Calculated properties

r2SCAN predicts that Rb2PtBrCl2I (Amm2) has an average electron effective mass of 0.65 m_e.
r2SCAN predicts that ordered K2Na0.5Li0.5BP2 (Cm) (external pressure of 2 GPa) has an average electron effective mass of 0.93 m_e.